formula & symmetry & method & result \\
\hline
hexagonal lutetium fluoride (LuF3) & P63/m & HSE & calculated minimum direct band gap 10.60 eV \\
rhombohedral Li3BiO3 & R-3 & HSEsol & calculated minimum direct band gap 4.03 eV; calculated energy gap including spin-orbit interaction 3.71 eV; ρ 5.05 g/cm^3; formation energy with respect to competing phases 132 meV per atom \\
cubic RbNaSiF6 & F-43m & HSE & calculated minimum direct band gap 9.57 eV \\
BaMnBeAs2 & P4/nmm & HSE & calculated minimum direct band gap 0.86 eV \\